CaCu2Si2 (I4/mmm); r2SCAN; magnetization M 0.0 μB/atom
cubic Gd₂CdSe₄ (Fd3̄m); r2SCAN; magnetization M 0.0 μB/atom
orthorhombic Cr₂OF₅ (Fdd2); r²SCAN+rVV10; magnetization M 0.6 μB/atom
Cr2BeB2 (P4/mbm); r2SCAN; magnetization M 0.4 μB/atom
tetragonal PbBiO₂I (P4/mmm); r²SCAN+rVV10; magnetization M 0.0 μB/atom
tetragonal HoSF (P4/nmm); PBE (remark: 4f moments left out); magnetization M 0.0 μB/atom
rhombohedral K₂NaTi₃Se₈ (R3̄m); r2SCAN; magnetization M 0.0 μB/atom
triclinic CuSO₄ (P1̄); r2SCAN; magnetization M 0.0 μB/atom
La2Cu2O5 (C2/c); r2SCAN; magnetization M 0.0 μB/atom
Sr3Ta2O8 (R-3m); HSE06; magnetization M 0.0 μB/atom
NiFeO(AsO4) (P-1); HSE06; magnetization M 0.0 μB/atom
KMo2Cl4F3 (C2); r2SCAN; magnetization M 0.0 μB/atom
triclinic Rb₃Ag₂Cu₂O₈ (P1̄); r2SCAN; magnetization M 0.1 μB/atom
monoclinic MnS₂O₇ (C2); r²SCAN+rVV10; magnetization M 0.0 μB/atom
CaAuIn2 (Cmcm); PBE; magnetization M 0.0 μB/atom
orthorhombic NaYFe₂O₆ (Pmn2₁); r²SCAN+U; magnetization M 0.8 μB/atom
orthorhombic Cs₂ZnSi₂P₄ (C222); r²SCAN+rVV10; magnetization M 0.0 μB/atom
orthorhombic Cs₅Ni₄O₉ (Immm); r2SCAN (remark: the magnetic order is undecided); magnetization M 0.3 μB/atom
Sr2PoBr2 (P-3m1); r²SCAN+rVV10; magnetization M 0.0 μB/atom
rhombohedral KScTe₂ (R3̄m); r2SCAN; magnetization M 0.0 μB/atom
NaAlS2 (Pna21); r²SCANh; magnetization M 0.0 μB/atom
monoclinic V₃Re₃Os₂B₄ (Pm); r2SCAN; magnetization M 0.0 μB/atom
monoclinic Mn₂O₃ (C2/c); r²SCAN+rVV10; magnetization M 0.0 μB/atom
orthorhombic Rb₂TiTe₃ (Cmcm); PBE; magnetization M 0.0 μB/atom
Li14Al2Si3 (R-3m); PBE; magnetization M 0.0 μB/atom
cubic CaAl₂Se₄ (Fd3̄m); r2SCAN; magnetization M 0.0 μB/atom
tetragonal Na₃NbO₄ (I4̄2m); r2SCAN; magnetization M 0.0 μB/atom
rhombohedral Ti₆HCl₁₂ (R3̄); r²SCAN+rVV10 (remark: the magnetic order is undecided); magnetization M 0.1 μB/atom
tetragonal YRh₂Si₂ (I4/mmm); PBE; magnetization M 0.0 μB/atom
trigonal Li₂AuAs (P3₁21); r2SCAN; magnetization M 0.0 μB/atom
MnPO4 (C2/c); r²SCAN+rVV10; magnetization M 0.7 μB/atom
Bi2Te3 (C2/m); r²SCAN+rVV10; magnetization M 0.0 μB/atom